DFT results

A (0 1 0) slab of AgHC₂O₂ (space group P2₁/c, monoclinic) (slab: large) was studied in the study of adsorption in HSE06 (starting from r²SCAN+rVV10's structures), where its HSE06 adsorption energy of CO equals -0.24 eV.
Within the study of adsorption in HSE06 (starting from r²SCAN's structures), a (0 1 0) slab of LaTiTaO₆ (space group Pna2₁, orthorhombic) (slab: large) is found to have a HSE06 adsorption energy of CO of -1.04 eV.
Within the study of adsorption in HSE06 (starting from r²SCAN's structures), a (011̄2) slab of Zr₈C₅ (space group R3̄m, rhombohedral) is found to have a HSE06 adsorption energy of CO of -4.108 eV.
Within the study of adsorption in HSE06 (starting from r²SCAN's structures), the (001) surface of B19 MoRh (space group Pmma) is found to have a HSE06 adsorption energy of CO of -1.547 eV.
Within the study of adsorption in HSE06 (starting from r²SCAN's structures), a (1 0 0) slab of silver molybdate (space group Fd3̄m, cubic) is found to have a HSE06 adsorption energy of CO of -0.43 eV.
Within the study of adsorption in HSE06 (starting from r²SCAN+rVV10's structures), a (0 0 1) slab of CuAlP₂S₆ (space group P2₁, monoclinic) (slab: large) is found to have a HSE06 adsorption energy of CO of -0.21 eV.
Within the study of adsorption in HSE06 (starting from r²SCAN+rVV10's structures), a (0001) slab of SnGeO₃ (space group R3̄, rhombohedral) is found to have a HSE06 adsorption energy of CO of 0.00 eV.
The (101) surface of MgPa2O6 (space group Immm) was studied in the study of adsorption in HSE06 (starting from r²SCAN's structures), where its HSE06 adsorption energy of CO equals -0.26 eV.
A (1 0 0) slab of argutite (germanium dioxide) was studied in the study of adsorption in HSE06 (starting from r²SCAN's structures), where its HSE06 adsorption energy of CO equals -0.20 eV.
A (1 1 0) slab of zinc blende ZnS (space group F4̄3m, cubic) was studied in the study of adsorption in HSE06 (starting from r²SCAN's structures), where its HSE06 adsorption energy of CO equals -0.25 eV.
A (101̄1) slab of Ag₁₂HgS₆ (space group R3̄, rhombohedral) was studied in the study of adsorption in HSE06 (starting from r²SCAN's structures), where its HSE06 adsorption energy of CO equals -0.22 eV.
Within the study of adsorption in HSE06 (starting from r²SCAN's structures), a (1 1 0) slab of Pb₂WO₅ (space group C2/m, monoclinic) is found to have a HSE06 adsorption energy of CO of -0.07 eV, a HSE06 adsorption energy of H₂O of -0.46 eV and an E_ads(CO) − E_ads(H₂O) (HSE06) of 0.39 eV.
The (112) surface of Na2UGeO6 (space group P42/m) was studied in the study of adsorption in HSE06 (starting from r²SCAN's structures), where its HSE06 adsorption energy of CO equals -0.11 eV.
Within the study of adsorption in HSE06 (starting from r²SCAN's structures), the (0001) surface of corundum-type Mg4Ta2O9 (space group P-3c1) is found to have a HSE06 adsorption energy of CO of -0.30 eV, a HSE06 adsorption energy of H₂O of -0.87 eV and an E_ads(CO) − E_ads(H₂O) (HSE06) of 0.58 eV.
Within the study of adsorption in HSE06 (starting from r²SCAN's structures), a (112̄2) slab of Zr₅Si₃N (space group P6₃/mcm, hexagonal) is found to have a HSE06 adsorption energy of CO of -2.704 eV.
Within the study of adsorption in HSE06 (starting from r²SCAN's structures), the (0001) surface of Rh2Pd13 (space group P-3m1) (remark: on one of two sides that nearly tie) is found to have a HSE06 adsorption energy of CO of -2.039 eV.
Within the study of adsorption in HSE06 (starting from r²SCAN+rVV10's structures), the (0001) surface of SbSiTe3 (space group R-3) is found to have a HSE06 adsorption energy of CO of 0.01 eV.
Within the study of adsorption in HSE06 (starting from r²SCAN's structures), the (100) surface of Na2UO2(BO3) (space group Cmcm) is found to have a HSE06 adsorption energy of CO of -0.27 eV.
A (0 1 0) slab of AgIn₂AsSe₂ (space group Cc, monoclinic) (slab: large) was studied in the study of adsorption in HSE06 (starting from r²SCAN's structures), where its HSE06 adsorption energy of CO equals -0.20 eV.
A (1 1 2) slab of CuAu-I ordered In₀.₅Ga₀.₅As (space group P4̄m2, tetragonal) was studied in the study of adsorption in HSE06 (starting from r²SCAN's structures), where its HSE06 adsorption energy of CO equals -0.21 eV.
A (0 0 1) slab of Mo₅GeB₂ (space group I4/mcm, tetragonal) was studied in the study of adsorption in HSE06 (starting from r²SCAN's structures), where its HSE06 adsorption energy of CO equals -2.468 eV.
A (1 1 0) slab of ordered AgGa₀.₅Al₀.₅Te₂ (space group I4̄, tetragonal) was studied in the study of adsorption in HSE06 (starting from r²SCAN+rVV10's structures), where its HSE06 adsorption energy of CO equals -0.29 eV.
A (0 0 1) slab of ordered Ga₀.₅Al₀.₅PS₄ (space group P222, orthorhombic) was studied in the study of adsorption in HSE06 (starting from r²SCAN+rVV10's structures) (remark: on one of two sides that nearly tie), where its HSE06 adsorption energy of CO equals 0.00 eV.
A (2 1 0) slab of SrGa₂As₂ (space group P2/m, monoclinic) was studied in the study of adsorption in HSE06 (starting from r²SCAN's structures), where its HSE06 adsorption energy of CO equals -0.26 eV.